Simulation summary

Formula, Symmetry, System, Method, Remark, Result, measured
B1 tantalum carbide, -, "point defect H_i^{0}, 32-atom simulation cell, Ta-rich chemical potentials", DFT-PBEsol, doubtful, ΔEf 1.87 eV, -
W2MoGe2Si4, Imm2, -, DFT-PBE, -, mean atomic volume 14.2 Å³/atom, -
SnSi2GeO8, P1, -, DFT-PBEsol, -, E_f -2.17 eV per atom, -
Au2InSnBi2, R3m, "(11-20) surface, 9.4 Å film", DFT-PBEsol, -, DOS within ~0.2 eV of EF 0.515 states/eV per atom, -
Sn3S2Se4, P-3m1, "point defect I_Se (site 1 of 2), 1 out of 16", r²SCAN+D3(BJ), -, energy of substitution 0.11 eV, -
HfTaNbC3, I4mm, -, DFT-PBE, -, DOS within ~0.4 eV of EF 0.317 states/eV per atom, -
ordered ZnS0.5Te0.5, P3m1, "point defect V_Te^{0} (site 3 of 3), supercell of 36 atoms", DFT-PBEsol, -, mean outward NN displacement Δr around the defect -0.398 Å; largest displacement of a host atom 0.667 Å, -
hafnium carbide (HfC), P6_3/mmc, "(0001) slab, 4.6-Å-thick slab", DFT-PBEsol, doubtful: it includes the strain energy of another functional's geometry, surface energy 1.85 J m-2, "HfC (phase not stated): mean surface energy 1.825 J/m² (1773 K, multiphase equilibrium)"
intermetallic CaMnBi2, P4/nmm, "(100) slab, 9.0-Å-thick slab", DFT-PBEsol, not the ground state, surface energy 0.60 J m-2, -
intermetallic Mn2PdNi, P4/mmm, "(110) slab, 8.1-Å-thick slab", vdW-DF-C09, -, electron work function 4.40 eV, -
ordered Hf0.25Zr0.5Ti0.25Se2, P2/m, -, r²SCAN+D3(BJ), -, E_f -1.50 eV per atom, -
AuCu3Sn4, P-3m1, "(10-10) surface, 7.2 Å film", DFT (r2SCAN), -, electron work function 4.33 eV, -
fluorite-type platinum dialuminide, -, "(111) slab, 10.2-Å-thick slab", PBEsol+SOC, -, DOS within ~0.2 eV of EF 0.414 states/eV per atom, -
SnGeS3Se, P1, "Cl substituting for S (site 1 of 3), 1 in 18", DFT-PBEsol, -, total spin moment per cell 1 μB; largest single-site spin moment (m_max) 0.143 μB, -
Be2PI, R3m, "two-dimensional crystal, 3L", r²SCAN+D3(BJ)-ATM, doubtful, EA 5.32 eV, -
intermetallic Nb5V2, C2/m, -, DFT-PBEsol, without LO-TO splitting, ω_max(Γ) 222 cm^-1, -
Cs2MnHgF6 (cesium manganese mercury fluoride), Fm-3m, -, DFT-PBEsol, doubtful, B0 19 GPa, -
zirconium oxysulfide (ZrOS), P3m1, -, HSE06@PBE, -, "computed direct gap Eg,dir 3.464 eV", -
ordered Hf0.5Ti0.5Si2, Amm2, "(010) slab, 5.4-Å-thick slab", DFT (r2SCAN), -, electron work function 4.58 eV, -
hexagonal close-packed ruthenium, -, -, r²SCAN+SOC, -, DOS within ~0.4 eV of EF 0.779 states/eV per atom, -
Sr2TiNbO6 (strontium titanium niobium oxide), P4/mmm, "point defect Pb_Ti, 1 out of 4", DFT-PBEsol, doubtful: the cell's symmetry or starting geometry may have kept it from a lower structure, energy of substitution 8.66 eV, -
tungsten difluoride dioxide (WO2F2), Pmc2_1, "two-dimensional crystal, 2L", rev-vdW-DF2, -, ionization potential 9.03 eV, -
copper(I) iodide (CuI), P4/nmm, -, r²SCAN+D3(BJ), -, orientationally averaged effective hole mass (harmonic average) 0.593 m_0, "CuI (F-43m): hole mass 1.4 m_e (from emission band temperature shift, exciton-electron collision emission)"
lead(II) oxide (PbO), P4/nmm, "two-dimensional crystal, 2L", rVV10, -, ionization potential 4.47 eV, -
ordered In0.75Ga0.25Te0.5Se0.5, P3m1, "point defect Bi_Te (site 1 of 2), 1 out of 8", PBE+D3(BJ), "doubtful: the moment doesn't fit the electron count, so bands are partly filled on this k-mesh", total spin moment per cell 0.556 μB; largest single-site spin moment (m_max) 0.152 μB, -
ScIn3Te4 (scandium indium telluride), I-42m, "(100) slab, 8.3-Å-thick slab", DFT (LDA), -, EA 4.67 eV, -
bcc niobium, -, "(001) slab, 4.9-Å-thick slab", DFT-PBEsol, -, mean NN distance 2.716 Å; vertical distance between the film's topmost and bottommost nuclei 2.850 Å; min. internuclear distance 2.716 Å, -
ordered Ba0.5Sr0.5Si2, I-4m2, -, DFT-PBEsol, -, E_f -0.41 eV per atom, -
ordered WHf0.5Ti0.5O4, Pmmm, -, SCAN, -, DOS within ~0.4 eV of EF 0.444 states/eV per atom, -
ZrMoN2 (zirconium molybdenum nitride), P-6m2, "(11-20) slab, 7.3-Å-thick slab", PET-MAD-S 1.6 (machine-learned potential), -, surface energy 2.38 J m-2, -
intermetallic In2Bi, P6_3/mmc, "(11-20) slab, 10.8-Å-thick slab", DFT-PBEsol, -, DOS within ~0.2 eV of EF 0.472 states/eV per atom, -
GeSi3, Cm, "As substituting for Ge (site 2 of 2), 25% As", DFT (LDA), -, computed highest occupied to lowest unoccupied eigenvalue gap 0.000 eV, -